When a Zn atom (bonded to 5 O; 2.81 Å from the defect) at an O vacancy holding two H (charge +2; as one H on metal and a hydroxyl; the missing O was bonded to 3 Ga; nearest metals Ga at 1.9 Å, Ga at 2.0 Å, Ga at 2.1 Å, Zn at 3.0 Å and Ga at 3.1 Å) in gallium zinc oxide (amorphous, 5 Ga per 1 Zn) is calculated with HSE06 on r²SCAN geometries (remark: such values missed their lab check; a learned potential made the glass), the ⁶⁷Zn NQCC (C_Q) is -8.3 MHz.
We ran optB88-vdW//rev-vdW-DF2 on Mo(CO)₂ on Mo(321) with 10.8 preadsorbed N atoms per nm² (lateral cell area: 1.11 nm²) (remark: the same calculation in rev-vdW-DF2 missed its lab check on clean surfaces; the surface itself rearranges; the layer rearranges into a higher form than its reference, and a lower one may exist; the layer has a lower arrangement that the search missed; the search may have missed a lower arrangement of the layer; the clean surface was searched harder than the layer) and found that its ΔE_ads relative to the clean surface (positive = weaker adsorption) is 1.05 eV.
When a heterobilayer with MoS₂ on top of polar CuInP₂Se₆ (2×2 MoS₂ on the Cu-free side of a 1×1 polar layer, the latter strained to match with its dipole pointing away from the interface) is calculated with rev-vdW-DF2 (remark: not checked against measurements; sensitive to the choice of valence shells), the layer-layer binding energy is 17.70 meV Å⁻² and the interlayer spacing d (between the facing atomic planes) is 3.330 Å.
We ran HSE06 on Hf on Si's site next to a vacancy of N in β-Si3N4 (P63/m) (on the N site with 3 Si neighbours at a mean 1.73 Å, net spin 1 μB at charge +2 and 0 μB at charge +1) (remark: one charge is never the lowest (negative U); one vibration describes it poorly; from an extrapolated curve; such barriers missed their lab check, and real ones can be far lower) and found that its Marcus barrier for hole capture in charge state +1 is 0.30 eV.
When the reaction Al(N(CH3)2)Cl2* → Al(N(CH3)2)Cl* + Cl* on Al/Cu-terminated η2-CuAl(001) (axes b < c < a) is calculated with harmonic transition-state theory on rev-vdW-DF2 (remark: this method missed its lab check on barriers), the log₁₀ of the forward rate constant kf (s⁻¹) at 200 °C is 8.5, the log₁₀ of the forward rate constant kf (s⁻¹) at 300 °C is 9.2, the log₁₀ of the forward rate constant kf (s⁻¹) at 400 °C is 9.8, the lg(k_rev/s⁻¹) at 300 °C, site-normalised, unit coverages is 8.9 and the log10 of the reactive sticking probability at 300 °C is 0.0.
We ran r2SCAN on an Pt atom dissolved interstitially in amorphous Ti₃₅Al₁₅N₅₀ (atom relaxed after insertion at the largest voids, unweighted mean over sites) (remark: a learned potential made the glass) and found that its atoms-in-molecules (AIM) charge on Pt in its relaxed site is -1.71 e, its QTAIM atomic volume of Pt at the equilibrium position is 28.3 Å³, its magnetic moment of Pt at rest is 0 μ_B and its relaxed NN distance around Pt is 2.36 Å.
We ran r2SCAN on a P-on-S substitution in cubic zinc sulfide (net spin moment: 0 μB for charge +3, 1 μB for charge +2) (remark: it has rearranged away from the named sites; one charge is never the lowest (negative U); one charge would lose its carrier to a band; such energies were too low in their lab check) and found that its vertical PL energy, conduction band electron captured by the defect at q = +3 is 0.95 eV and its vertical photoionisation energy for hole release from charge state +3 is 1.76 eV.
When Se on As's site next to interstitial H in zinc-blende GaAs (F-43m) (charge +1, spin 1/2, about C3v symmetry, nucleus: As with 4 Ga at 2.42 to 2.45 Å, 4.61 Å from the atom with the most spin, mean of 3 alike) is calculated with HSE06 (remark: this charge is never the stable one; the isotropic part lacks core polarization; in a test radical the isotropic part was over 25% off the all-electron value), the ⁷⁵As isotropic hfcc is 18.4 MHz and the ⁷⁵As anisotropic HFCC (A∥ − A_iso)/2 is 12.3 MHz.
We ran RPBE at r²SCAN's lattice on a native C interstitial in diamond (carbon) (+1 charge state, slightly distorted D2d structure with true D2 symmetry) and found that its shortest C–C bond length at the defect is 1.288 Å.
We ran PW6B95-D3(BJ)//ωB97X-D3(BJ) on the reactant complex of the gas-phase ligand exchange TaH(CH3)2Cl2 + AlH3 → TaH2(CH3)Cl2 + AlH2(CH3) (singlet) (remark: not checked against measurements) and found that its 298 K enthalpy referenced to the isolated reactants is -117.7 kJ/mol.
When the band of the Hf-O stretch of OH bonded to Hf and Mo (mixed with the skeletal bend at Mo bonded to Cl and four O; Hf-O stretch of O bonded to Hf and Mo; one mode per cell) at the reacting site after the step O-H* + MoO2Cl2 → O-MoO2Cl* + HCl on amorphous HfO2 with 6.7 OH per nm² (1.2 nm² cell) is calculated with r²SCAN+rVV10 (remark: one small patch, and a learned potential made the glass; the product may have lower forms), the average bond length for the stretching mode is 2.214 Å and the longitudinal Cartesian force constant between the bonded atoms is 4.1 eV/Å².
When the reaction Ti(N(CH3)2)2Cl2* → Ti(N(CH3)2)Cl2* + N(CH3)2* on Al-terminated Al3Ti(110) precovered with 2.9 N(CH3)2 per nm² (lateral cell area: 1.4 nm²) is calculated with harmonic transition-state theory on RPBE//rev-vdW-DF2 (remark: the layer rearranges into a higher form than its reference, and a lower one may exist; may be too fast, as any rise to the separated fragments isn't counted; the reactant is unbound in this method, so this means little), the log₁₀ of the forward rate constant kf (s⁻¹) at 200 °C is -0.6, the log₁₀ of the forward rate constant kf (s⁻¹) at 300 °C is 1.6 and the log₁₀ of the forward rate constant kf (s⁻¹) at 400 °C is 3.1.